Ni$_{3}$CaB$_{2}$ (P6/mmm) by r2SCAN meta-GGA => interband ε2 (3 eV) 6.1, interband ε2 (5 eV) 6.7
LaYAu3 (Cmcm) by r2SCAN meta-GGA => interband ε2 (3 eV) 5.3, interband ε2 (5 eV) 7.0
V3CrIr4 (Cmmm) by r2SCAN meta-GGA => interband ε2 (3 eV) 32, interband ε2 (5 eV) 11
CaNiCuAl (R3m) by r2SCAN meta-GGA => interband ε2 (0.5 eV) 33, interband ε2 (0.75 eV) 14, interband ε2 (1 eV) 11, interband ε2 (1.25 eV) 14, interband ε2 (1.5 eV) 9.0, interband ε2 (2 eV) 8.9
Ga$_{2}$Au$_{8}$Ca (C2/m) by r2SCAN meta-GGA => interband ε2 (0.5 eV) 101, interband ε2 (0.75 eV) 71, interband ε2 (1 eV) 47, interband ε2 (1.25 eV) 36, interband ε2 (1.5 eV) 30, interband ε2 (2 eV) 20
Ni2Rh2GeSi (Pmc21) by r2SCAN meta-GGA => interband ε2 (3 eV) 16, interband ε2 (5 eV) 8.5
Ir$_{2}$Ni$_{2}$Y$_{2}$P$_{3}$ (I$\bar{4}$m2) by r2SCAN meta-GGA => interband ε2 (0.5 eV) 31, interband ε2 (0.75 eV) 25, interband ε2 (1 eV) 20, interband ε2 (1.25 eV) 21, interband ε2 (1.5 eV) 17, interband ε2 (2 eV) 18
CuPt$_{14}$Ti (P4/mmm) by r2SCAN meta-GGA => interband ε2 (0.5 eV) 151, interband ε2 (0.75 eV) 97, interband ε2 (1 eV) 68, interband ε2 (1.25 eV) 49, interband ε2 (1.5 eV) 46, interband ε2 (2 eV) 28
Ni$_{2}$Ti$_{3}$Si$_{3}$ (Cmcm) by r2SCAN meta-GGA => interband ε2 (0.5 eV) 42, interband ε2 (0.75 eV) 46, interband ε2 (1 eV) 31, interband ε2 (1.25 eV) 27, interband ε2 (1.5 eV) 22, interband ε2 (2 eV) 19
Sc3RhGa5 (P-62m) by r2SCAN meta-GGA => interband ε2 (0.5 eV) 50, interband ε2 (0.75 eV) 36, interband ε2 (1 eV) 31, interband ε2 (1.25 eV) 20, interband ε2 (1.5 eV) 17, interband ε2 (2 eV) 23
Al$_{2}$ZnPdIr$_{2}$Zr$_{3}$ (Amm2) by r2SCAN meta-GGA => interband ε2 (0.5 eV) 101, interband ε2 (0.75 eV) 33, interband ε2 (1 eV) 24, interband ε2 (1.25 eV) 22, interband ε2 (1.5 eV) 21, interband ε2 (2 eV) 26
AlGa$_{3}$Au$_{4}$Y$_{2}$ (P$\bar{4}$m2) by r2SCAN meta-GGA => interband ε2 (3 eV) 10, interband ε2 (5 eV) 6.9
InAu$_{2}$AgMg$_{2}$Y$_{3}$ (Amm2) by r2SCAN meta-GGA => interband ε2 (0.5 eV) 44, interband ε2 (0.75 eV) 36, interband ε2 (1 eV) 31, interband ε2 (1.25 eV) 29, interband ε2 (1.5 eV) 23, interband ε2 (2 eV) 19
Al$_{2}$NbZr (P4/mmm) by r2SCAN meta-GGA => interband ε2 (0.5 eV) 47, interband ε2 (0.75 eV) 44, interband ε2 (1 eV) 29, interband ε2 (1.25 eV) 24, interband ε2 (1.5 eV) 21, interband ε2 (2 eV) 13
TaVSi (P-62m) by r2SCAN meta-GGA => interband ε2 (3 eV) 16, interband ε2 (5 eV) 9.3
La2RhGe3 (P6/mmm) by r2SCAN meta-GGA => interband ε2 (0.5 eV) 39, interband ε2 (0.75 eV) 27, interband ε2 (1 eV) 17, interband ε2 (1.25 eV) 15, interband ε2 (1.5 eV) 22, interband ε2 (2 eV) 19
GaCo$_{2}$Ge$_{2}$ (P$\bar{3}$m1) by r2SCAN meta-GGA => interband ε2 (3 eV) 10, interband ε2 (5 eV) 27
GaZnNi$_{2}$Sc$_{4}$ (R$\bar{3}$m) by r2SCAN meta-GGA => interband ε2 (0.5 eV) 49, interband ε2 (0.75 eV) 15, interband ε2 (1 eV) 7.1, interband ε2 (1.25 eV) 5.5, interband ε2 (1.5 eV) 5.6, interband ε2 (2 eV) 8.6
GaPt$_{4}$La$_{2}$Sb$_{3}$ (P$\bar{4}$m2) by r2SCAN meta-GGA => interband ε2 (3 eV) 11, interband ε2 (5 eV) 7.8
Sc2TaB6 (P6/mmm) by r2SCAN meta-GGA => interband ε2 (3 eV) 15, interband ε2 (5 eV) 7.5
Pd$_{2}$BiO$_{4}$ (P$\bar{1}$) by r2SCAN meta-GGA => interband ε2 (3 eV) 6.1, interband ε2 (5 eV) 9.0
Y6SnSb2Te3 (C2/m) by r²SCAN+rVV10 => interband ε2 (3 eV) 8.6, interband ε2 (5 eV) 9.4
AlZnAg$_{2}$Se$_{4}$ (I$\bar{4}$) by r²SCAN+rVV10 => interband ε2 (3 eV) 0.74, interband ε2 (5 eV) 7.4
ZnTi$_{4}$C$_{2}$ (Cmcm) by r2SCAN meta-GGA => interband ε2 (3 eV) 14, interband ε2 (5 eV) 9.4
half-Heusler MgNiSb (F-43m) by r2SCAN meta-GGA => interband ε2 (3 eV) 10, interband ε2 (5 eV) 8.7
InLa$_{3}$ (P6$_{3}$/mmc) by r2SCAN meta-GGA => interband ε2 (0.5 eV) 71, interband ε2 (0.75 eV) 45, interband ε2 (1 eV) 39, interband ε2 (1.25 eV) 33, interband ε2 (1.5 eV) 36, interband ε2 (2 eV) 23
Ga$_{3}$AuY (I4mm) by r2SCAN meta-GGA => interband ε2 (3 eV) 19, interband ε2 (5 eV) 7.4
Zn$_{3}$Ni$_{2}$La (P6/mmm) by r2SCAN meta-GGA => interband ε2 (3 eV) 9.9, interband ε2 (5 eV) 5.8
Mg3Ag2Ga (P4/mmm) by r2SCAN meta-GGA => interband ε2 (0.5 eV) 59, interband ε2 (0.75 eV) 30, interband ε2 (1 eV) 28, interband ε2 (1.25 eV) 30, interband ε2 (1.5 eV) 35, interband ε2 (2 eV) 14
Ru$_{3}$Th$_{7}$ (P6$_{3}$mc) by r2SCAN meta-GGA => interband ε2 (0.5 eV) 152, interband ε2 (0.75 eV) 99, interband ε2 (1 eV) 72, interband ε2 (1.25 eV) 54, interband ε2 (1.5 eV) 42, interband ε2 (2 eV) 27
SnCu$_{2}$Pt$_{5}$ (Pbam) by r2SCAN meta-GGA => interband ε2 (3 eV) 11, interband ε2 (5 eV) 6.0
Ga$_{5}$Pd$_{3}$Sr (Cmcm) by r2SCAN meta-GGA => interband ε2 (0.5 eV) 74, interband ε2 (0.75 eV) 66, interband ε2 (1 eV) 40, interband ε2 (1.25 eV) 30, interband ε2 (1.5 eV) 24, interband ε2 (2 eV) 14